DFT results

Calculations on La₂Ag₂SiZn (P3m1) with PET-OMat-S (machine-learned potential) yield an elastic constant C44 of 14.78 GPa and a Poisson's ratio (Hill average) of 0.362. Calculations on Fe₃GaSn₂ (P6/mmm) with MACE-MPA-0 (machine-learned potential) yield an elastic constant C44 of 49.91 GPa, a Poisson's ratio (Hill average) of 0.275, a longitudinal speed of sound in a polycrystal of 4.839 km/s, a transverse speed of sound in a polycrystal of 2.696 km/s and an elastic Debye temperature of 347.5 K. With MACE-MPA-0 (machine-learned potential), we obtain for MgMn₃Se₃Te (P3m1) (remark: not the ground state) an elastic constant C44 of 12.39 GPa, a Poisson's ratio (Hill average) of 0.352, a longitudinal speed of sound in a polycrystal of 3.873 km/s, a transverse speed of sound in a polycrystal of 1.852 km/s and an elastic Debye temperature of 203.8 K. Calculations on Cd₅HgSe₃Te₃ (P3m1) with DFT (PBEsol) yield an elastic constant C44 of 11.59 GPa, a Poisson's ratio (Hill average) of 0.364, a longitudinal speed of sound in a polycrystal of 3.217 km/s, a transverse speed of sound in a polycrystal of 1.488 km/s and an elastic Debye temperature of 158.6 K. Calculations on Ni₂AgSn₂ (P3m1) with PET-OMat-S (machine-learned potential) yield an elastic constant C44 of 40.43 GPa, a Poisson's ratio (Hill average) of 0.335, a longitudinal speed of sound in a polycrystal of 4.260 km/s, a transverse speed of sound in a polycrystal of 2.124 km/s and an elastic Debye temperature of 273.9 K. Calculations on CaPd₂AgZn₂ (P3̄m1) with SevenNet-l3i5 (machine-learned potential) yield an elastic constant C44 of 15.52 GPa, a Poisson's ratio (Hill average) of 0.370, a longitudinal speed of sound in a polycrystal of 3.593 km/s, a transverse speed of sound in a polycrystal of 1.629 km/s and an elastic Debye temperature of 207.4 K. With DFT (PBEsol), we obtain for Cs₂ZnPbCl₆ (Fm3̄m) an elastic constant C44 of 10.33 GPa, a Poisson's ratio (Hill average) of 0.326, a longitudinal speed of sound in a polycrystal of 3.421 km/s, a transverse speed of sound in a polycrystal of 1.739 km/s and an elastic Debye temperature of 188.5 K. Calculations on Ta₂MoNi (P4/mmm) with EAM (force field) yield an elastic constant C44 of 86.25 GPa, a Poisson's ratio (Hill average) of 0.332, a longitudinal speed of sound in a polycrystal of 4.377 km/s, a transverse speed of sound in a polycrystal of 2.196 km/s and an elastic Debye temperature of 294.2 K. Calculations on MnRhF6 (R-3) with PET-OMat-S (machine-learned potential) (remark: not the ground state) yield an elastic constant C44 of 31.12 GPa, a Poisson's ratio (Hill average) of 0.119, a longitudinal speed of sound in a polycrystal of 3.447 km/s, a transverse speed of sound in a polycrystal of 2.267 km/s and an elastic Debye temperature of 308.8 K. With PET-MAD-S 1.6+D3(BJ) (machine-learned potential), we obtain for RbMg4Sb3 (P4/mmm) an elastic constant C44 of 10.25 GPa, a Poisson's ratio (Hill average) of 0.237, a longitudinal speed of sound in a polycrystal of 3.561 km/s, a transverse speed of sound in a polycrystal of 2.090 km/s and an elastic Debye temperature of 221.8 K. Calculations on Mn₂InAl (P4/mmm) with hybrid DFT (HSE06) (remark: doubtful) yield an elastic constant C44 of 22.63 GPa, a Poisson's ratio (Hill average) of 0.295, a longitudinal speed of sound in a polycrystal of 4.204 km/s, a transverse speed of sound in a polycrystal of 2.267 km/s and an elastic Debye temperature of 287.3 K. Calculations on WV2TaC4 (R3m) with PET-OMat-S (machine-learned potential) yield an elastic constant C44 of 190.5 GPa, a Poisson's ratio (Hill average) of 0.249, a longitudinal speed of sound in a polycrystal of 7.002 km/s, a transverse speed of sound in a polycrystal of 4.047 km/s and an elastic Debye temperature of 621.0 K. Calculations on AgScGeS4 (I-4) with PET-OMAD-S (machine-learned potential) yield an elastic constant C44 of 11.06 GPa, a Poisson's ratio (Hill average) of 0.410, a longitudinal speed of sound in a polycrystal of 3.211 km/s, a transverse speed of sound in a polycrystal of 1.255 km/s and an elastic Debye temperature of 146.4 K. Calculations on In₄GaAs₅ (I4̄) with DFT (PBEsol) yield an elastic constant C44 of 37.95 GPa, a Poisson's ratio (Hill average) of 0.287, a Vickers hardness (empirical estimate) of 4.340 GPa, a longitudinal speed of sound in a polycrystal of 4.161 km/s, a transverse speed of sound in a polycrystal of 2.274 km/s and an elastic Debye temperature of 251.7 K. With PET-OMat-S (machine-learned potential), we obtain for TiSnTe (P4/nmm) an elastic constant C44 of 40.40 GPa, a Poisson's ratio (Hill average) of 0.270, a longitudinal speed of sound in a polycrystal of 4.299 km/s, a transverse speed of sound in a polycrystal of 2.413 km/s and an elastic Debye temperature of 281.7 K. With MACE-MPA-0 (machine-learned potential), we obtain for La₂ZnAgGe₂ (P6̄m2) an elastic constant C44 of 39.25 GPa, a Poisson's ratio (Hill average) of 0.263, a longitudinal speed of sound in a polycrystal of 4.051 km/s, a transverse speed of sound in a polycrystal of 2.299 km/s and an elastic Debye temperature of 263.5 K. Calculations on YAgZnAl₂ (I4mm) with MACE-MPA-0 (machine-learned potential) yield an elastic constant C44 of 49.27 GPa, a Poisson's ratio (Hill average) of 0.317, a longitudinal speed of sound in a polycrystal of 4.961 km/s, a transverse speed of sound in a polycrystal of 2.567 km/s and an elastic Debye temperature of 317.6 K. Calculations on CdHgZn2Te4 (P3m1) with PET-OMat-S (machine-learned potential) yield an elastic constant C44 of 13.86 GPa, a Poisson's ratio (Hill average) of 0.313, a longitudinal speed of sound in a polycrystal of 3.112 km/s, a transverse speed of sound in a polycrystal of 1.625 km/s and an elastic Debye temperature of 168.7 K. Calculations on AgIn₂PS₂ (I4̄m2) with MACE-MPA-0 (machine-learned potential) yield an elastic constant C44 of 25.28 GPa, a Poisson's ratio (Hill average) of 0.363, a longitudinal speed of sound in a polycrystal of 4.069 km/s, a transverse speed of sound in a polycrystal of 1.885 km/s and an elastic Debye temperature of 214.2 K. With optB88-vdW, we obtain for ScLiSe₂ (R3m) an elastic constant C44 of -2.85 GPa. With hybrid DFT (HSE06), we obtain for TiIrCoAl (F4̄3m) an elastic constant C44 of 143.8 GPa, a largest spin moment on one atom of 1.610 μB, a Poisson's ratio (Hill average) of 0.263, a longitudinal speed of sound in a polycrystal of 5.917 km/s, a transverse speed of sound in a polycrystal of 3.354 km/s and an elastic Debye temperature of 465.8 K. With MACE-MPA-0 (machine-learned potential), we obtain for Ge₃Si₇ (I4̄m2) an elastic constant C44 of 61.12 GPa, a Poisson's ratio (Hill average) of 0.262, a Vickers hardness (empirical estimate) of 7.062 GPa, a longitudinal speed of sound in a polycrystal of 6.678 km/s, a transverse speed of sound in a polycrystal of 3.795 km/s and an elastic Debye temperature of 453.9 K. With PET-MAD-S 1.6 (machine-learned potential), we obtain for BaCuIn (P6̄m2) an elastic constant C44 of 16.98 GPa, a Poisson's ratio (Hill average) of 0.396, a longitudinal speed of sound in a polycrystal of 2.890 km/s, a transverse speed of sound in a polycrystal of 1.197 km/s and an elastic Debye temperature of 129.7 K. Calculations on SrLa₂YRu (P4/mmm) with MACE-MPA-0 (machine-learned potential) yield an elastic constant C44 of 17.23 GPa, a Poisson's ratio (Hill average) of 0.319, a longitudinal speed of sound in a polycrystal of 3.741 km/s, a transverse speed of sound in a polycrystal of 1.929 km/s and an elastic Debye temperature of 195.0 K. Calculations on Hg₅ZnSe₂Te₄ (P3m1) with Stillinger-Weber (force field) yield an elastic constant C44 of 14.27 GPa, a Poisson's ratio (Hill average) of 0.344, a longitudinal speed of sound in a polycrystal of 2.972 km/s, a transverse speed of sound in a polycrystal of 1.451 km/s and an elastic Debye temperature of 154.7 K. With PET-OMAD-S (machine-learned potential), we obtain for Sc₂In₂AlN₅ (R3̄m) an elastic constant C44 of 97.61 GPa, a Poisson's ratio (Hill average) of 0.258, a longitudinal speed of sound in a polycrystal of 7.455 km/s, a transverse speed of sound in a polycrystal of 4.260 km/s and an elastic Debye temperature of 630.9 K. Calculations on CdHg₂Zn₂Te₅ (I4̄m2) with Stillinger-Weber (force field) yield an elastic constant C44 of 19.44 GPa, a Poisson's ratio (Hill average) of 0.332, a longitudinal speed of sound in a polycrystal of 3.216 km/s, a transverse speed of sound in a polycrystal of 1.612 km/s and an elastic Debye temperature of 170.4 K. With SevenNet-l3i5 (machine-learned potential), we obtain for MgCuP (P6₃mc) an elastic constant C44 of 34.45 GPa, a Poisson's ratio (Hill average) of 0.343, a longitudinal speed of sound in a polycrystal of 5.519 km/s, a transverse speed of sound in a polycrystal of 2.698 km/s and an elastic Debye temperature of 363.8 K. With MACE-MPA-0 (machine-learned potential), we obtain for Hf₂AlN MAX phase an elastic constant C44 of 97.47 GPa, a Poisson's ratio (Hill average) of 0.256, a longitudinal speed of sound in a polycrystal of 4.986 km/s, a transverse speed of sound in a polycrystal of 2.854 km/s and an elastic Debye temperature of 377.4 K. Calculations on Zr2Pd3Ag (P4mm) with MACE-MPA-0 (machine-learned potential) yield an elastic constant C44 of 59.92 GPa, a Poisson's ratio (Hill average) of 0.344, a longitudinal speed of sound in a polycrystal of 4.721 km/s, a transverse speed of sound in a polycrystal of 2.301 km/s and an elastic Debye temperature of 292.7 K. With MACE-MPA-0 (machine-learned potential), we obtain for Ru2IrSi3 (P4/mmm) an elastic constant C44 of 62.56 GPa and a Poisson's ratio (Hill average) of 0.374. Calculations on Mg₄HgSSe₄ (R3m) with PET-OMat-S (machine-learned potential) yield an elastic constant C44 of 14.18 GPa, a Poisson's ratio (Hill average) of 0.345, a longitudinal speed of sound in a polycrystal of 4.093 km/s, a transverse speed of sound in a polycrystal of 1.988 km/s and an elastic Debye temperature of 222.0 K.